First-principles data

cristobalite-like GeSe2 in I-42d, sulfur incorporated on the selenium sublattice by DD-RSH-CAM (remark: this charge state isn't settled) -> minimum S–Ge interatomic distance in charge state 0 2.23 Å, magnitude of the S displacement from its lattice site for defect charge 0 0.14 Å, minimum S–Ge interatomic distance in charge state -2 2.23 Å, magnitude of the S displacement from its lattice site for defect charge -2 0.20 Å
amorphous SiO2 with 4.1 OH per nm², reaction O-SiH2(NEt2)* → O-SiH3* + EtN=CHMe (β-hydride elimination; following O-H* + SiH2(NEt2)2 → O-SiH2(NEt2)* + HNEt2; the grafted Si is bonded to one O of the surface), 1.45 nm² cell by ωB97M-V//r2SCAN+rVV10 with a CCSD(T) cluster correction (remark: not checked against measurements; one patch of a glass that a learned potential made) -> net reaction energy to the desorbed, separated products 2.19 eV, surface reaction energy excluding product desorption 1.34 eV, desorption energy of the gas-phase product 0.85 eV
free-standing (010) slab of monoclinic (P21/c) ZrO2 with 6 cation layers, with 1 × (3 O → 2 N) substitution on each surface per 27 Å² cell by one-shot HSE06 on r2SCAN+rVV10 orbitals and geometries (remark: not checked against measurements; the k-mesh can miss a band edge) -> electron affinity measured from the bulk EC to the mean of the two surface vacuum levels 3.50 eV
Ti5Si3 in P63/mcm, ideal stoichiometry by r2SCAN + transition-state theory with r2SCAN vibrations (remark: this method missed its lab check on diffusion in compounds; a lower path may exist; uses lower magnetic states in which it wasn't relaxed) -> Arrhenius activation energy of the basal-plane mass-transport diffusion coefficient of Si (not the tracer coefficient) at 300 °C 6.21 eV, log10 of the mass-transport (not tracer) diffusion coefficient of Si in cm²/s at 100 °C in the basal plane -81.6, log10 of the mass-transport (not tracer) diffusion coefficient of Si in cm²/s at 300 °C in the basal plane -52.3, log10 of the mass-transport (not tracer) diffusion coefficient of Si in cm²/s at 400 °C in the basal plane -44.2, in-plane (basal) D0 for net mass transport of Si, non-tracer 200 cm²/s, activation volume for net-transport (non-tracer) diffusion of Si in the basal plane 0.38 atomic volumes
N on O's site in amorphous In-Ga-Zn oxide (In:Ga:Zn = 3:1:2) by DD-PBE0 (remark: a learned potential made the glass; not checked against measurements, and a related check on crystals missed; the sites that gave a value needn't be typical) -> RMS deviation of the O vacancy filling reaction energy from its site average (source ½N2, q = 0 unfilled and -1 filled, electron chemical potential at the CBM) 0.36 eV, RMS deviation of the O vacancy filling reaction energy from its site average (source ½N2, q = +2 unfilled and -1 filled, electron chemical potential at the CBM) 0.99 eV
P4mm KNbO3(001) ferroelectric capacitor with VO2-terminated SrVO3(001) top and bottom electrodes in short circuit, ferroelectric thickness 17 cation layers, KO terminal planes, cubic perovskite SrVO3 contacts strained to match the film, ideally abrupt interfaces, one domain by r2SCAN+rVV10 (remark: not checked against measurements; sensitive to the k-mesh; sensitive to spin; carriers spilled into the film in r2SCAN+rVV10, so barriers and fields reflect a pinned band edge, not the interface) -> electric flux density at the center of the film 35.3 μC/cm²
bare HfO2(001) (monoclinic, rearranged, 2.8 O replaced per nm², 2 Br added per O removed), lateral cell area of 1.05 nm² by RPBE//r2SCAN+rVV10 (remark: a rebuilt layer, which a real surface needn't reach) -> change in vacuum level on surface modification, aligned to the potential in the slab interior 0.13 eV
monoclinic HfO2(010) between TiN(001) electrodes, O atom (bonded to 3 Hf at 2.04 to 2.16 Å; 3.1 Å from the defect's centre; 4.4 Å into the monoclinic HfO2(010) from the electrode's outer plane) at N on O's site (2.1 Å into the monoclinic HfO2(010) from the electrode's outer plane) in a stack by r2SCAN ΔSCF (remark: atoms' shifts narrowly missed their lab check; one small model of the interface; the stack has a lower, rebuilt form; includes a wider rearrangement of the stack; atoms move off their sites) -> O 1s CLS vs. the same atom with the defect absent 0.98 eV
SiO2 glass with six Si atoms per OH group (represented by Si36O75H6), one HF molecule, passing through a ring of 11 Si and 11 O at one periodic cell's bottleneck, centred 1.67 Å from the nearest atom of the undisturbed structure, closest contact 1.47 Å between H of the gas and O of the glass by transition-state theory on r2SCAN+rVV10 (remark: not checked against measurements; the glass is a bond-switching model; uncertain by an order of magnitude or more; a real film may be far more permeable) -> log_10 of the 200 °C dilute-gas permeability through that cell, expressed in mol s⁻¹ m⁻¹ Pa⁻¹ -17.2, log_10 of the 400 °C dilute-gas permeability through that cell, expressed in mol s⁻¹ m⁻¹ Pa⁻¹ -16.7
YNi4Si in Cmmm, r2SCAN structure, axes c < a < b by LAK -> resistivity–mean free path product for transport along a, constant-λ approximation 15.2 ×10⁻¹⁶ Ω m², ρ₀λ product along b (constant mean free path approximation) 9.51 ×10⁻¹⁶ Ω m², ρλ along the c axis at constant λ 10.6 ×10⁻¹⁶ Ω m², ratio λ/⟨σ⟩ of mean free path to direction-averaged conductivity (constant λ) 11.3 ×10⁻¹⁶ Ω m²
reaction SnF3Cl(g) + e⁻ → SnF3⁺(g) + Cl⁻(g) + e⁻ by PBE0-D3(BJ)//ωB97X-D3(BJ) (remark: not checked against measurements) -> thermochemical threshold at 0 K 10.13 eV
fluorite-type PtGa2 in Fm-3m by PBEsol + Boltzmann transport with electron-phonon scattering (remark: the same calculation in r2SCAN missed its lab check on Hall coefficients for a constant mean free path) -> initial slope dρ_H/dB of the ordinary Hall resistivity at 295 K (negative if electron-like) 1.64 ×10⁻¹⁰ m³/C, lattice-scattering-limited Hall mobility at 295 K 15 cm2/V·s
a-InGaZnO (In:Ga:Zn = 4:1:1), O atom (bonded to 4 In at 2.10 to 2.24 Å), pristine structure from quench run 2 by HSE06 on r2SCAN geometries (remark: such values missed their lab check; a learned potential made the glass) -> ¹⁷O C_Q -2.04 MHz
BuSH adsorbed on bare anatase TiO2(101), undissociated, 0.86 molecules/nm² by r2SCAN+rVV10 -> E_def(surface) 0.16 eV, molecular deformation energy on adsorption 0.08 eV, ΔE_int of the deformed adsorbate and slab -1.41 eV, nonlocal dispersion contribution to the adsorption energy -0.42 eV
SiH2⁻ + CF3 channel of dissociative attachment to SiH2(CF3) in the gas phase by B2GP-PLYP-D3(BJ)//ωB97X-D3(BJ) (remark: not checked against measurements) -> thermochemical threshold at 0 K 1.60 eV
third transition state in the aqueous cleavage of the Ge-O bond of Ge(OH)3-OGeH3 (a cluster model of GeO2) by water, 3 further explicit waters, in pure water, associative path; at this point: H transfer by ωB97M-V/SMD//B3LYP-D4 -> Ge(central)–O(leaving) Wiberg index 0.55, net atomic charge of the germanium centre from intrinsic atomic orbitals 1.72 e, charge of the departing O atom in the intrinsic atomic orbital basis -0.83 e